DFT results

| Crystal | Space group | Case | Theory | Remark | Result |
|---|---|---|---|---|---|
| Co4YBaP4 | P4/mmm, No. 123 | V_Y[0], 40-atom cell | HSE06 | doubtful: the cells may be in different spin or electronic states, so their differences needn't come from the stated change | density of states within about 0.4 eV of the Fermi level 0.335 states/eV per atom |
| ZrGa2Al | I-4m2 | (100) surface, 5.8 Å film | HISS | doubtful: it includes the strain energy of another functional's geometry | surface energy 1.81 J/m2 |
| Sr2Pt3AuSi4 | P-4m2 | neutral Pt-on-Au antisite, 40-atom cell | HSE06 | - | density of states within about 0.4 eV of the Fermi level 0.348 states/eV per atom |
| ZrHfCS(11-20) surface | R3m, No. 160 | 8.4 Å film | HISS | doubtful: it includes the strain energy of another functional's geometry | surface energy 2.55 J/m2 |
| Mn6Fe6Pt2CoNi | I4mm | - | r2SCAN | - | density 9.128 g/cm³; mean distance to the nearest neighbour 2.620 Å; lattice constant a 5.303 Å; lattice constant c 15.17 Å; mean distance from Ni to its 12 nearest neighbours 2.644 Å; mean distance from Co to its 12 nearest neighbours 2.639 Å |
| Zn4Cu3Ti | P4/mmm, No. 123 | V_Zn[0], 32-atom cell, from the pure elements | r2SCAN | - | formation energy 1.46 eV |
| 1T-NbS2 | P-3m1 | Ni substituting for Nb, 1 in 9 | HSE06+D3(BJ) | - | substitution energy 2.93 eV |
| AlGa2Ru3(100) surface | Cmmm, No. 65 | 6.3 Å film | PBEsol | - | density of states within about 0.2 eV of the Fermi level 1.053 states/eV per atom |
| In3PAs2 | P21, No. 4 | Ge_In (site 2 of 3), 1 in 12 | LDA | doubtful: it includes the strain energy of another functional's geometry | substitution energy 1.06 eV |
| Ga3Co2 | P-3m1, No. 164 | - | HSE12s | - | elastic constant C33 338.2 GPa; elastic constant C44 38.07 GPa; Poisson's ratio (Hill average) 0.339 |
| Cr3KS5 | C2/m, No. 12 | V_Cr[0] (site 4 of 4), 36-atom cell | AM05 | not the ground state | net spin moment of the cell 30 μB; largest spin moment on one atom 2.821 μB |
| Cu2Al | - | (001) film, about 8 Å thick ({0001} on the underlying hexagonal axes), with Sn for the outermost Al | PBEsol | - | work function 4.25 eV |
| Li2BrI(110) surface | I-42d, No. 122 | 4.3 Å film | HSE06 | - | ionization energy 7.63 eV |
| NiCaSi3 | I4mm, No. 107 | V_Ni[0], 25-atom cell, from the pure elements | r2SCAN+rVV10 | - | formation energy 2.63 eV |
| Ga5PtSc3 | P-62m, No. 189 | - | HSEsol | - | calculated band gap 0.00 eV |
| GaScO3(001) surface | C2/c, No. 15 | 10.6 Å film | PBEsol | - | ionization energy 6.39 eV |